Simulation summary

When monoclinic VAgBaS4 (space group P21/m, No. 11) is calculated with HSE06, the calculated lowest direct bandgap is 2.19 eV and the calculated E_g^SOC is 1.82 eV.

We ran r²SCAN on monoclinic AgBiC2O6 (space group C2/c, No. 15) and found that its average volume per atom is 13.2 Å³/atom.

When Ca2CoNb2O8 (space group C2/c) is calculated with r²SCAN+U, the CBM effective mass is 7.40 m_0.

When K2PuBr2Cl4 (space group C2/m) is calculated with r²SCAN+rVV10, the electron effective mass m_n* (density of states) is 11 m_0, the electron effective density of states (Nc) at 300 K is 8.7e+20 per cm³, the splitting between the lowest CB and the next like-spin CB is 0.24 eV, the spin splitting between the conduction band edges is 1.07 eV, the m_h* is 4.6 m_0 and the hole DOS effective mass is 4.0 m_0.

We ran r²SCAN+U on orthorhombic Fe2Sr3O5 (space group Cmmm, No. 65) and found that its zz component of the Fe electric-field-gradient tensor in its principal axis system is 3.66 ×10²¹ V/m² and its Fe-site field-gradient asymmetry parameter is 0.69.

We ran r²SCAN on monoclinic Zn7Ag3Cu2 (space group P2/m, No. 10) and found that its imaginary dielectric function ε_2 (interband only) at 0.5 eV is 82, its imaginary dielectric function ε_2 (interband only) at 0.75 eV is 48, its imaginary dielectric function ε_2 (interband only) at 1 eV is 43, its imaginary dielectric function ε_2 (interband only) at 1.25 eV is 31, its imaginary dielectric function ε_2 (interband only) at 1.5 eV is 32 and its imaginary dielectric function ε_2 (interband only) at 2 eV is 19.

We ran r²SCAN on tetragonal GaScCa2O (space group P4/mmm, No. 123) and found that its color coordinate L* is 76, its CIELAB a* (+ red, − green) is 1, its CIELAB b* is 8 and its chroma in the CIE L*a*b* colour space is 8.

We ran r²SCAN on orthorhombic AuAg5Pd6 (space group Cmmm, No. 65) and found that its color coordinate L* is 79, its CIELAB a* (+ red, − green) is 1, its CIELAB b* is 5 and its chroma in the CIE L*a*b* colour space is 5.

When orthorhombic InYbBa2Se5 (space group Cmc21, No. 36) is calculated with r²SCAN+rVV10, the mean atoms-in-molecules (AIM) basin volume for Ba is 26.9 Å^3, the mean atoms-in-molecules (AIM) basin volume for Yb is 15.7 Å^3, the mean atoms-in-molecules (AIM) basin volume for In is 19.9 Å^3 and the mean atoms-in-molecules (AIM) basin volume for Se is 35.1 Å^3.

When tetragonal PdRuNb2 (space group P4/mmm, No. 123) is calculated with r²SCAN, the σ_abs/V for a small spherical nanoparticle in water at λ = 400–700 nm is 10 μm²/μm³ and the σ_abs/V for a small spherical nanoparticle in water at λ = 700–1350 nm is 4.3 μm²/μm³.

When rhombohedral NiPbF6 (space group R-3, No. 148) is calculated with r²SCAN+U, the shear modulus of elasticity is 26.5 GPa, the modulus of elasticity is 62.1 GPa, the Poisson's ratio is 0.17, the ρ is 5.87 g/cm3, the bulk modulus (K) is 28.1 GPa and the universal anisotropy index A^U is 3.1.

When orthorhombic AlPt2La (space group Pnma, No. 62) is calculated with r²SCAN, the average QTAIM charge of La is 1.69 e, the average QTAIM charge of Pt is -1.83 e and the average QTAIM charge of Al is 1.98 e.

We ran r²SCAN on hexagonal Cu2Sr (space group P6/mmm, No. 191) and found that its magnitude of the Cu quadrupole coupling constant is 22.3 MHz and its maximum copper nuclear quadrupole resonance (NQR) frequency is 11.2 MHz.

We ran r²SCAN+U+rVV10 on TlFe2PdBr8 (space group Cm) and found that its saturation magnetisation μ_0M_s is 0.22 T.

When orthorhombic CoCrNb (space group Imma, No. 74) is calculated with r²SCAN, the imaginary dielectric function ε_2 (interband only) at 0.5 eV is 78, the imaginary dielectric function ε_2 (interband only) at 0.75 eV is 65, the imaginary dielectric function ε_2 (interband only) at 1 eV is 53, the imaginary dielectric function ε_2 (interband only) at 1.25 eV is 42, the imaginary dielectric function ε_2 (interband only) at 1.5 eV is 38 and the imaginary dielectric function ε_2 (interband only) at 2 eV is 36.

We ran r²SCAN+U+rVV10 on KCu2TeCl8 (space group P-1) and found that its absolute local spin moment on Cu including SOC is 0.31 μB.

When tetragonal Mo2TaHf (space group P4/mmm, No. 123) is calculated with r²SCAN, the imaginary dielectric function ε_2 (interband only) at 0.5 eV is 68, the imaginary dielectric function ε_2 (interband only) at 0.75 eV is 40, the imaginary dielectric function ε_2 (interband only) at 1 eV is 28, the imaginary dielectric function ε_2 (interband only) at 1.25 eV is 28, the imaginary dielectric function ε_2 (interband only) at 1.5 eV is 15 and the imaginary dielectric function ε_2 (interband only) at 2 eV is 11.

We ran r²SCAN on rhombohedral Al12Pd6Ca (space group R-3m, No. 166) and found that its zz component of the Ca electric-field-gradient tensor in its principal axis system is -1.81 ×10²¹ V/m², its Ca-site field-gradient asymmetry parameter is 0.00, its magnitude of the Ca quadrupole coupling constant is 1.78 MHz, its maximum calcium nuclear quadrupole resonance (NQR) frequency is 0.382 MHz, its zz component of the Pd electric-field-gradient tensor in its principal axis system is -2.14 ×10²¹ V/m² and its Pd-site field-gradient asymmetry parameter is 0.77.

When monoclinic Os2La3O10 (space group C2/m, No. 12) is calculated with r²SCAN, the CBM effective mass is 13.00 m_0.

We ran r²SCAN+rVV10 on orthorhombic Bi4Ag4Ba3 (space group Immm, No. 71) and found that its ρλ along the worst axis is 430 ×10⁻¹⁶ Ω m².

We ran r²SCAN+rVV10 on monoclinic AlAsBr6 (space group C2/m, No. 12) and found that its energy above the convex hull is 3 meV/atom, its E_coh per atom is 2.82 eV/atom and its ρ is 3.77 g/cm3.

We ran r²SCAN on monoclinic K2H5F7 (space group P21/c, No. 14) and found that its CBM effective mass is 0.60 m_0.

We ran r²SCAN on PtAlIrO6 (space group P-31c) and found that its occupation n_5d per Pt atom is 7.6, its E_F-referenced center of mass of the occupied Pt 5d partial DOS is -4.36 eV, its occupation n_3p per Al atom is 0.6, its E_F-referenced center of mass of the occupied Al 3p partial DOS is -5.89 eV, its occupation n_5d per Ir atom is 6.5 and its E_F-referenced center of mass of the occupied Ir 5d partial DOS is -4.30 eV.

When Ca4Ir8P7 (space group P21/m) is calculated with r²SCAN, the σ_abs/V for a small spherical nanoparticle in water at λ = 400–700 nm is 16 μm²/μm³ and the σ_abs/V for a small spherical nanoparticle in water at λ = 700–1350 nm is 6.7 μm²/μm³.